Simulation summary

CaMg2Ir [Cmcm, #63], (0 0 1) surface plane, 12.0 Å thick by PBEsol -> density of states within about 0.2 eV of the Fermi level 0.372 states/eV per atom
Sc3Ru2In3 [P31m, #157], neutral missing Sc atom, simulation box of 24 atoms by PBEsol+DMFT -> largest lasting moment of a d shell in the paramagnet 0.103 μB, largest instantaneous moment of a d shell 1.482 μB
YScRhPt [P4mm, #99], neutral missing Rh atom, relative to the pure elements, supercell of 32 atoms by HSE06 (remark: doubtful: it includes the strain energy of another functional's geometry) -> defect formation energy 2.1 eV
Ti2GaC MAX phase, Hf dopant on a Ti site, 1 in every 16 substituted by r²SCAN-L (remark: doubtful: it includes the strain energy of another functional's geometry) -> substitution energy 0.2 eV
ordered HfS0.5Te1.5 [C2/m, #12], 2D sheet, 1-layer by r²SCAN+SOC (remark: doubtful: it includes the strain energy of another functional's geometry) -> energy of formation -1.2 eV per atom
TlHfSe2Cl [P21/m, #11] by PET-MAD-S 1.6 (machine-learned potential) -> shear modulus (Hill average) 12.23 GPa, Young's modulus (Hill average) 32.13 GPa, Poisson's ratio (Hill average) 0.314, longitudinal speed of sound in a polycrystal 2.617 km/s, transverse speed of sound in a polycrystal 1.363 km/s, elastic Debye temperature 147.7 K
MoB, (100) film, about 8 Å thick, with Ta for the outermost Mo by PBEsol -> mean distance to the nearest neighbour 2.048 Å, height between the outermost atoms 6.250 Å, distance from a replaced site to the nearest atom of the rest of the film 2.288 Å
Ba3TaSn2O9 [P4/mmm, #123], F dopant on an O site (site 4 of 4), 1 in every 18 substituted by rMS-RPBEl -> density of states within about 0.4 eV of the Fermi level 0.125 states/eV per atom
Mg5NiZn4 [P4/mmm, #123] by r2SCAN -> volume 16 Å³ per atom
Sn2As2Se5 [P-3m1, #164], Cu dopant on a Sn site, 1 in every 8 substituted by r2SCAN -> calculated widest gap near the Fermi level 0.352 eV, calculated gap between filled and empty levels 0.000 eV
Sc5Si3 [P63/mcm], neutral Sc vacancy (8-fold site), 32-atom cell, Si-rich by r2SCAN -> defect formation energy 1.3 eV
Ba2As [Fm-3m, #225], (1 1 0) surface plane, 13.6 Å thick by vdW-DF2 -> work function 1.2 eV
ordered MnAl2.5Ga0.5 [Pnnm, #58] by PBEsol -> density of states within about 0.4 eV of the Fermi level 0.389 states/eV per atom, spin polarisation near the Fermi level 32.11 %, largest spin moment on one atom 0.960 μB, energy of mixing from MnGa3 and MnAl3 in the P42/mnm structure -12.24 meV/atom
MgSnO2 [Fmm2, #42], Na dopant on a Mg site (site 1 of 2), doped with 8.33% sodium by HSE06+D3(BJ) -> calculated widest gap near the Fermi level 3.564 eV, calculated gap between filled and empty levels 0.000 eV
AgBS2 [C2/c, #15], (0 0 1) surface plane, 6.9 Å thick by BEEF-vdW (remark: doubtful: it includes the strain energy of another functional's geometry) -> surface energy 0.3 J/m²
RhCu4Al5 [P4/m, #83], (1 1 0) surface plane, 9.3 Å thick by r2SCAN -> density of states within about 0.2 eV of the Fermi level 0.318 states/eV per atom
ordered ZrW0.5Mo0.5C2 [P2/m, #10], neutral Zr on the Mo site, simulation box of 32 atoms by r2SCAN -> density of states within about 0.4 eV of the Fermi level 0.296 states/eV per atom
CuAs7PS7Br [P21/c], Cl substituting for Br, 1 in 4 by HSE12 -> calculated widest gap near the Fermi level 2.943 eV, calculated gap between filled and empty levels 2.943 eV
Ti5CN4 [I4/mmm, #139] by PBEsol -> lowest optical phonon at the zone centre (negative if imaginary) 168.7 cm⁻¹
La2Ni3Zn5 [P-4m2] by LDA -> density of states within about 0.4 eV of the Fermi level 0.673 states/eV per atom
Ir7NiSn3Ge [Cm, #8] by N12 -> density of states within about 0.4 eV of the Fermi level 0.629 states/eV per atom
Sc4In2O [I4/mmm, #139], (0 0 1) surface plane, 22.6 Å thick by WC -> density of states within about 0.2 eV of the Fermi level 0.553 states/eV per atom
CaCu2Zn2 [I4/mmm], Ga substituting for Zn, 1 in 10 by PET-MAD-S 1.6 (machine-learned potential) -> substitution energy -0.3 eV
CrB-type scandium monosilicide, Pb dopant on a Sc site, 1 in every 14 substituted by r2SCAN -> density of states within about 0.4 eV of the Fermi level 0.492 states/eV per atom
PbCdS2 [P1, #1], neutral missing S atom (site 6 of 6), relative to the pure elements, supercell of 24 atoms by LDA (remark: doubtful: it includes the strain energy of another functional's geometry) -> defect formation energy 2.4 eV
CuP4 [P21/c, #14], (0 1 0) surface plane, 9.7 Å thick by HSE06 (remark: doubtful) -> density of states within about 0.2 eV of the Fermi level 0.266 states/eV per atom
Zr2FeSi2 [P4/mbm], (100) surface, 9.2 Å film by LDA (remark: doubtful: it includes the strain energy of another functional's geometry) -> surface energy 2.5 J/m²
CaPb3Zr4O12 [P1], neutral Zr vacancy (site 3 of 4), 40-atom cell by PBE0-1/3 -> calculated widest gap near the Fermi level 3.917 eV, calculated gap between filled and empty levels 3.917 eV
CdHg4As2I4 [P21, #4], neutral Hg on the Cd site, simulation box of 44 atoms by HSE06 -> calculated widest gap near the Fermi level 1.506 eV, calculated gap between filled and empty levels 1.506 eV
AgCuZn2 [I-4m2, #119], (1 0 0) surface plane, 3.7 Å thick by r2SCAN -> surface energy 1.2 J/m²
MgPbSnSe3 [P3m1, #156], (11-20) surface plane, 10.3 Å thick by HSE06 -> electron affinity 3.6 eV
InGa4P2N2Sb [Imm2, #44] by PET-OMat-S (machine-learned potential) (remark: doubtful: the cell and its end members may not have kept one structure) -> energy of mixing from InGa4P4Sb and InGa4N4Sb in the Imm2 structure 105.0 meV/atom